ZrNi2Si2 in I4/mmm, Ga replacing Si (Ga(Si)), 5.56% Ga-doped by HSE06 -> N(E) within ~0.4 eV of E_F 0.395 states/eV per atom